LDA predicts that HfZrAg (I4mm, No. 107) has a density of states within about 0.2 eV of the Fermi level of 0.535 states/eV per atom and a mean Fermi velocity of 4.473 10⁵ m/s. HISS gives IrPd (I4₁/amd, No. 141) a density of states within about 0.2 eV of the Fermi level of 0.711 states/eV per atom and a mean Fermi velocity of 5.593 10⁵ m/s. vdW-DF-cx gives rhombohedral LaCuO₃ (biaxially strained by +0.5% in the (0001) plane) a density of states within about 0.2 eV of the Fermi level of 0.283 states/eV per atom, an energy relative to the unstrained cell of 0.526 meV/atom and a mean in-plane stress, positive in tension of 1.328 GPa. N12 gives ordered Cs₀.₅Rb₁.₅CuSn (Pm, No. 6) (biaxially strained by -0.5% in the (010) plane) a density of states within about 0.2 eV of the Fermi level of 0.714 states/eV per atom. r2SCAN predicts that Ti₄RuCo₄Ni (P4/mmm, No. 123) (+1.5% biaxial strain parallel to (001), zero out-of-plane strain) has a density of states within about 0.2 eV of the Fermi level of 0.895 states/eV per atom, an energy relative to the unstrained cell of 7.472 meV/atom and a mean in-plane stress, positive in tension of 6.903 GPa. HSE06 gives LaFe₂Zn₂C (P4/mmm, No. 123) (in the LaRu₂Zn₂C lattice) a density of states within about 0.2 eV of the Fermi level of 0.429 states/eV per atom, a spin polarisation near the Fermi level of 19.01 %, an elastic constant C11 of 61.58 GPa, an elastic constant C12 of 169.6 GPa, an elastic constant C13 of 64.56 GPa and an elastic constant C33 of 193.3 GPa. r2SCAN gives MnCo₇ (Fm3̄m, No. 225) a density of states within about 0.2 eV of the Fermi level of 0.627 states/eV per atom, a spin polarisation near the Fermi level of -58.29 % and a largest spin moment on one atom of 3.397 μB. vdW-DF2 predicts that Sn3Zn2SeTe4 (R3m) (on the lattice of Pb3Zn2SeTe4) has a density of states within about 0.2 eV of the Fermi level of 0.141 states/eV per atom. PBEsol predicts that Co4NiPt4Cu (Cm) (at 3 GPa) has a density of states within about 0.2 eV of the Fermi level of 1.008 states/eV per atom, a spin polarisation near the Fermi level of -57.50 % and a largest spin moment on one atom of 1.901 μB. r2SCAN gives TaNi3 (Pmmn) (+2% uniaxial strain along [100], other dimensions held) a density of states within about 0.2 eV of the Fermi level of 0.592 states/eV per atom, an energy relative to the unstrained cell of 5.525 meV/atom and a uniaxial stress, positive in tension of 7.483 GPa. mBEEF predicts that ordered WSe₀.₅Te₁.₅ (Pm, No. 6) (biaxially strained by +0.75% in the (001) plane) has a density of states within about 0.2 eV of the Fermi level of 0.175 states/eV per atom. SCAN predicts that PtAg₃Cu₄ (Pmm2, No. 25) has a density of states within about 0.2 eV of the Fermi level of 0.237 states/eV per atom. PBEsol predicts that hcp Co (P6₃/mmc, No. 194) (uniaxial strain ε = -0.8% along [11̄00]) has a density of states within about 0.2 eV of the Fermi level of 0.853 states/eV per atom, a spin polarisation near the Fermi level of -62.43 %, a largest spin moment on one atom of 1.552 μB, an energy relative to the unstrained cell of 0.730 meV/atom and a uniaxial stress, positive in tension of -2.663 GPa. As measured, unstrained Co (P63/mmc) has an ordered moment of 1.72 μB (for Co, 0 K, neutron diffraction). LDA gives NbCrN (P4/nmm, No. 129) a density of states within about 0.2 eV of the Fermi level of 0.380 states/eV per atom. PBEsol predicts that Ta2WMoN4 (P3m1) (at 2 GPa) has a density of states within about 0.2 eV of the Fermi level of 0.297 states/eV per atom. r2SCAN+SOC gives ScAuIn (P6̄2m, No. 189) a density of states within about 0.2 eV of the Fermi level of 0.264 states/eV per atom. OFR2 predicts that ordered Sn₀.₅Ge₀.₅Si₂C₂ (Cm, No. 8) (under 12 GPa) has a density of states within about 0.2 eV of the Fermi level of 0.082 states/eV per atom. BEEF-vdW gives Co₃Ga (Fm3̄m, No. 225) a density of states within about 0.2 eV of the Fermi level of 1.162 states/eV per atom, a mean Fermi velocity of 2.306 10⁵ m/s, a spin polarisation near the Fermi level of -65.52 % and a largest spin moment on one atom of 1.741 μB. vdW-DF-C09 gives TaNbNi₃ (P4mm, No. 99) a density of states within about 0.2 eV of the Fermi level of 0.593 states/eV per atom. PBEsol gives Cu4NiAl5 (P4/mmm) a density of states within about 0.2 eV of the Fermi level of 0.235 states/eV per atom. r2SCAN predicts that V3Mn4Si (R-3m) (+2% uniaxial strain along [1-100]) (remark: doubtful) has a density of states within about 0.2 eV of the Fermi level of 0.374 states/eV per atom, a spin polarisation near the Fermi level of -85.30 % and a largest spin moment on one atom of 1.199 μB. PBEsol gives VCd (P2₁/m, No. 11) (remark: doubtful) a density of states within about 0.2 eV of the Fermi level of 0.919 states/eV per atom and a mean Fermi velocity of 2.840 10⁵ m/s. PBEsol gives PbGeSi (P3̄m1, No. 164) (remark: doubtful) a density of states within about 0.2 eV of the Fermi level of 0.515 states/eV per atom. r2SCAN predicts that SnVS3Se (Pm) has a density of states within about 0.2 eV of the Fermi level of 0.353 states/eV per atom, a spin polarisation near the Fermi level of 73.47 % and a largest spin moment on one atom of 1.222 μB.